- InAlN2 (P3m1, #156): r²SCAN0 theoretical minimum direct band gap 3.098 eV [measured: Al0.5In0.5N (alloy, wurtzite, P63mc): optical gap = 2.56 eV (film, sputtered on sapphire, degenerate n-type 10^20-10^21 cm-3, Burstein-Moss shifted)]
- BaIrRhC2 (I-4m2, #119): PET-OMat-S (machine-learned potential) (remark: without LO-TO splitting) maximum zone-center phonon frequency (no LO-TO splitting) 748 cm⁻¹
- MgZn5S2Se4 (Cm, #8): r²SCAN+D3(BJ) (remark: doubtful: it includes the strain energy of another functional's geometry) formation energy -0.99 eV atom⁻¹
- HgZn3SeTeS2 (Pmm2, #25): PET-OMat-S (machine-learned potential) B0 52 GPa
- BaPt3Ni2 (P6/mmm, #191): hybrid DFT (HSE06) (remark: without LO-TO splitting) maximum zone-center phonon frequency (no LO-TO splitting) 257 cm⁻¹
- ScAl3N4 (Pm, #6): DFT (PBEsol) volume per atom 11.3 A^3/atom
- Pb2Ge2STe3 (R3m, #160): hybrid DFT (HSE06) a-axis lattice constant 4.281 Å, unit cell dimension c 44.27 Å, mass density 6.910 g/cm3, mean NN distance 2.903 Å, smallest first-neighbour distance of sulfur 2.821 Å, maximum distance from S to its first-shell neighbors 3.057 Å
- TlZnF3 (Pm-3m, #221): DFT (PBEsol) formation energy -2.07 eV atom⁻¹